First-principles data

Calculations on the nickel palladium arsenide NiPdAs [P4/nmm, #129] with DFT (r2SCAN) yield a mean Ni Bader volume of 10.6 Å3, a mean Pd Bader volume of 16.4 Å3 and a mean As Bader volume of 15.2 Å3.

With r2SCAN+rVV10, we obtain for SbSe₂ [Cm, #8] an effective electron mass along a* of 0.17 mₑ, an electron effective mass along [010] of 0.20 mₑ and a me*[001] of 0.32 mₑ.